DFT results

[r²SCAN+rVV10] orthorhombic Pb5SnS4Se2 in Cmmm, No. 65: formation energy per atom = -0.66 eV/atom
[PET-OMat-S (machine-learned potential)] orthorhombic MoVTi2Si8 in C222, No. 21: compression modulus = 166 GPa